{"formula": "non-crystalline In-Zn oxide of metal composition In:Zn = 5:1", "case": "In atom (bonded to 5 O; 3.48 Å from the defect) at an O vacancy holding two H (charge 0; as two H on metals; the missing O was bonded to 2 In and 1 Zn; nearest metals Zn at 1.9 Å, In at 2.2 Å, In at 2.4 Å, Zn at 3.2 Å and In at 3.4 Å)", "xc": "r2SCAN", "remark": "not checked against measurements; a learned potential made the glass; the structure isn't a minimum in HSE06; with the core hole its sign may differ", "initial-state In 1s binding-energy shift (relative to its element's mean in the defect-free film) [eV]": 0.23, "initial-state In 1s binding-energy shift (relative to the same atom without the defect) [eV]": -0.18}